* MoSSe, sheet, +3% biaxial strain in its plane: Stillinger-Weber (force field) minimum optical phonon frequency ω_min at the Γ point (imaginary modes negative) 131.7 1/cm
* GaAlN₂ (space group #156): PBEsol (remark: without LO-TO splitting) maximum zone-center phonon frequency (no LO-TO splitting) 700 1/cm
* BaCo₂CO (space group #69): PBE density of states N(E) averaged over approximately EF ± 0.2 eV 0.470 states/eV per atom, electron spin polarization in an energy window around EF -2.04 %, highest spin moment of any atom 0.075 Bohr magnetons
* Mg2GeSiN4 (space group Pc): PBE (remark: doubtful: it includes the strain energy of another functional's geometry) formation enthalpy -0.9 eV per atom
* Sc₂V (space group #187): revPBE total magnetic moment per atom 0.3 μB/atom
* Ti2MnOs (space group Fm-3m), at 4.5 GPa: SevenNet-0 (machine-learned potential) (remark: without LO-TO splitting) maximum zone-center phonon frequency (no LO-TO splitting) 251 1/cm
* Bi2GaInO6 (space group P-6m2): PBEsol hole eff. mass (directional harmonic avg.) 1.317 mₑ
* Ta3Nb5N8 (space group P3m1), +0.5% uniaxial strain along [0001]: r2SCAN density of states N(E) averaged over approximately EF ± 0.4 eV 0.075 states/eV per atom, energy difference ΔE with respect to the unstrained lattice 0.600 meV atom⁻¹, uniaxial stress σ (positive in tension) 3.858 GPa
* Ta₃NbAl₄ (space group #139): SevenNet-l3i5 (machine-learned potential) B0 162 GPa
* BiVO₂Se₂ (space group #65): PBE density of states N(E) averaged over approximately EF ± 0.2 eV 0.547 states/eV per atom, electron spin polarization in an energy window around EF 29.72 %, highest spin moment of any atom 0.654 Bohr magnetons
* InGa₃O₆ (space group #8), -1.6% (100) biaxial strain: GFN1-xTB (tight binding) energy difference ΔE with respect to the unstrained lattice 2.573 meV atom⁻¹, average in-plane stress (tensile positive) -2.117 GPa
* ScAlN₂ (space group #166): LDA theoretical energy band gap 0.6 eV